We ran r2SCAN on Pd4Pt4Sn in No. 139 and found that its net spin moment is 0.00 Bohr magnetons per atom.

When PdPt5 in P-3m1 is calculated with r2SCAN (remark: the magnetic order is undecided), the net spin moment is 0.31 Bohr magnetons per atom.

We ran r2SCAN on WSiO5 in Pna21 and found that its net spin moment is 0.00 Bohr magnetons per atom.

We ran HSE06 on Cs2Pb2O3 in Cmcm and found that its net spin moment is 0.00 Bohr magnetons per atom.

We ran r2SCAN on BaSc3InN2 in No. 129 and found that its net spin moment is 0.00 Bohr magnetons per atom.

When Ba2CaSnTe4 in No. 26 is calculated with HSE06, the net spin moment is 0.00 Bohr magnetons per atom.

When FePd (disordered fcc, Fm-3m) is measured, the saturation moment per atom is 1.5 μB (298 K, atomically disordered). We ran r2SCAN on FePd in No. 164 and found that its net spin moment is 1.70 Bohr magnetons per atom.

We ran r2SCAN+rVV10 on CuIn31P31At in No. 160 and found that its net spin moment is 0.00 Bohr magnetons per atom.

We ran r2SCAN on Li2PtAl2 in No. 139 and found that its net spin moment is 0.00 Bohr magnetons per atom.

We ran r2SCAN on InHf3S6 in No. 162 and found that its net spin moment is 0.00 Bohr magnetons per atom.

When ScGe4Te2 in No. 164 is calculated with r2SCAN, the net spin moment is 0.00 Bohr magnetons per atom.

We ran r2SCAN on BaZn2Al2N4 in No. 83 and found that its net spin moment is 0.00 Bohr magnetons per atom.

When BaLa2BC2O in No. 63 is calculated with r2SCAN, the net spin moment is 0.00 Bohr magnetons per atom.

We ran r2SCAN on Hf3SnO7 in No. 14 and found that its net spin moment is 0.00 Bohr magnetons per atom.

When YAgBi22Al8O48 in P1 is calculated with r2SCANh, the net spin moment is 0.00 Bohr magnetons per atom.

We ran r2SCAN on Y2MgGeO6 in Pmc21 and found that its net spin moment is 0.00 Bohr magnetons per atom.